Simulation summary

| Compound | Symmetry | System | Theory | Remark | Defect formation energy at mid-gap [eV] |
|---|---|---|---|---|---|
| BaNb2O6 | Pbam | Co on Nb's site, in the growth that favours it most | r²SCAN with HSE06 band edges | - | 1.96 |
| TaON | C2/m | interstitial O, in the growth that favours it most | r²SCAN with HSE06 band edges | - | 2.19 |
| trizinc diarsenate (Zn<sub>3</sub>(AsO<sub>4</sub>)<sub>2</sub>) | P2<sub>1</sub>/c | Co<sub>Zn</sub>, 2a site at x = 0, y = 0, z = 0, growth conditions giving the lowest defect formation energy | r²SCAN with HSE06 band edges | further charges may be stable | 0.25 |
| Hf<sub>2</sub>N<sub>2</sub>Se | P6<sub>3</sub>/mmc | Nb<sub>Hf</sub>, in the growth environment that most promotes this defect | r²SCAN with HSE06 band edges | - | 0.14 |
| aluminum orthotantalate (AlTaO<sub>4</sub>) | C2/m | Cl<sub>O</sub>, most favourable growth environment for this defect, position 4i, (x, y, z) = (0.14, 0, 0.03) | r²SCAN with HSE06 band edges | further charges may be stable | 0.65 |
| B3 aluminium arsenide | - | Al<sub>i</sub>, in the growth environment that most promotes this defect | r²SCAN with HSE06 band edges | - | 2.94 |
| cotunnite HfO2 | Pnma | N on O's site, site 4c at 0.48 0.25 0.84, in the growth that favours it most | r²SCAN with HSE06 band edges | further charges may be stable | 1.83 |
| Tb2Ti2O5S2 | I4/mmm | F on S's site, in the growth that favours it most | r²SCAN with HSE06 band edges | further charges may be stable | -0.33 |
| potassium beryllium phosphate (KBePO<sub>4</sub>) | Pna2<sub>1</sub> | Ga<sub>Be</sub>, in the growth environment that most promotes this defect | r²SCAN with HSE06 band edges | - | 0.46 |
| barium metatantalate (BaTa<sub>2</sub>O<sub>6</sub>) | P-31m | W<sub>Ta</sub>, in the growth environment that most promotes this defect | r²SCAN with HSE06 band edges | - | -0.04 |
| TiSn7O16 | Immm | Sb on Sn's site, site 4j at 0.5 0 0.38, in the growth that favours it most | r²SCAN with HSE06 band edges | further charges may be stable | -1.10 |
| Cu2SiS3 | Cmc21 | Mn on Cu's site, in the growth that favours it most | r²SCAN with HSE06 band edges | further charges may be stable | 1.09 |
| L-Mg<sub>2</sub>NF | - | O<sub>F</sub>, in the growth environment that most promotes this defect | r²SCAN with HSE06 band edges | further charges may be stable | 1.06 |
| Bi<sub>2</sub>GeO<sub>5</sub> | Cmc2<sub>1</sub> | Bi<sub>Ge</sub>, in the growth environment that most promotes this defect | r²SCAN with HSE06 band edges | - | 1.17 |
| KLi<sub>4</sub>NbO<sub>5</sub> (potassium lithium niobium oxide) | P-1 | Ti<sub>Nb</sub>, in the growth environment that most promotes this defect | r²SCAN with HSE06 band edges | - | 0.00 |
| HgCdO2 | R-3m | interstitial Hg, in equilibrium with the phases into which the crystal would decompose | r²SCAN with HSE06 band edges | further charges may be stable | 2.17 |
| barium magnesium tantalum oxide (Ba<sub>3</sub>MgTa<sub>2</sub>O<sub>9</sub>) | P-3m1 | W<sub>Ta</sub>, in the growth environment that most promotes this defect | r²SCAN with HSE06 band edges | further charges may be stable | -0.81 |
| cubic Y2O3 | - | Mn on Y's site, site 8a at 0 0 0, in the growth that favours it most | r²SCAN with HSE06 band edges | - | 1.34 |
| stillwellite-type LBGO | P3<sub>1</sub> | Al<sub>Ge</sub>, in the growth environment that most promotes this defect | r²SCAN with HSE06 band edges | - | 0.18 |
| tetragonal strontium titanium trioxide | - | Al<sub>Ti</sub>, in the growth environment that most promotes this defect | r²SCAN with HSE06 band edges | By its imaginary polar vibration the perfect crystal would distort at 0 K, and these numbers are for the undistorted form | -0.08 |
| Sr<sub>4</sub>Nb<sub>2</sub>O<sub>9</sub> (strontium niobium oxide) | P6<sub>3</sub>/m | F<sub>O</sub>, 6h site at (0.45, 0.04, 0.25), under the most favorable growth conditions for the defect | r²SCAN with HSE06 band edges | - | -0.42 |
| rhombohedral LaAlO3 | R-3c | N on O's site, in the growth that favours it most | r²SCAN with HSE06 band edges | further charges may be stable | 1.59 |
| PbAs2O6 | P-31m | Mn on As's site, in the growth that favours it most | r²SCAN with HSE06 band edges | further charges may be stable | -0.23 |
| β-dimagnesium silicate | - | Si<sub>Mg</sub>, 8g site at (0.25, 0.63, 0.25), under growth conditions most favorable to the defect | r²SCAN with HSE06 band edges | further charges may be stable | 1.13 |
| dibarium trisilicate (Ba<sub>2</sub>Si<sub>3</sub>O<sub>8</sub>) | P2<sub>1</sub> | As<sub>Si</sub>, 2a site at x = 0.15, y = 0.02, z = 0.39, growth conditions giving the lowest defect formation energy | r²SCAN with HSE06 band edges | - | 1.05 |
| post-perovskite magnesium metagermanate | - | Ge<sub>Mg</sub>, in the growth environment that most promotes this defect | r²SCAN with HSE06 band edges | further charges may be stable | 0.39 |
| Hf<sub>2</sub>ON<sub>2</sub> | P1 | V<sub>N</sub>, 1a site at x = 0.74, y = 0.49, z = 0.95, growth conditions giving the lowest defect formation energy | r²SCAN with HSE06 band edges | - | 1.29 |
| Ba<sub>2</sub>Zr<sub>7</sub>O<sub>16</sub> (barium zirconium oxide) | R-3 | La<sub>Ba</sub>, in the growth environment that most promotes this defect | r²SCAN with HSE06 band edges | further charges may be stable | -2.12 |
| InGaO<sub>3</sub> (indium gallium oxide) | R-3 | Cl<sub>O</sub>, in the growth environment that most promotes this defect | r²SCAN with HSE06 band edges | further charges may be stable | 0.78 |
| La<sub>4</sub>Bi<sub>2</sub>O<sub>9</sub> (lanthanum bismuth oxide) | P1 | Pb<sub>Bi</sub>, 1a site at x = 0.62, y = 0.08, z = 0.32, growth conditions giving the lowest defect formation energy | r²SCAN with HSE06 band edges | further charges may be stable | -0.22 |
| ordered Sc<sub>0.125</sub>Ga<sub>0.875</sub>N | Cm | Mg<sub>Sc</sub>, in the growth environment that most promotes this defect | r²SCAN with HSE06 band edges | further charges may be stable | -0.04 |
| melilite-type Sr<sub>2</sub>MgGe<sub>2</sub>O<sub>7</sub> | - | Ge<sub>Mg</sub>, in the growth environment that most promotes this defect | r²SCAN with HSE06 band edges | further charges may be stable | -1.00 |